Calculated properties

Formula	Case	Functional	Remark	net GPC (Ru, 400 °C) [atoms/nm²]
thermal ALD of Ru on Ru(10-15) using Ru(DMPD)(EtCp) followed by HCOOH	doses: 10 Pa for 2 s then 100 Pa for 10 s, with 5 s purges, dmpd: 2,4-dimethylpentadienyl	a mean-field microkinetic model on r2SCAN+rVV10//rev-vdW-DF2 (worse than guessing on published processes)	this model missed its lab check; every site acts as a step edge in the model; the precursor already loosens a ligand as it lands; the model has no sink for the precursor's carbon, so any that stays limits growth; self-limited growth	1.4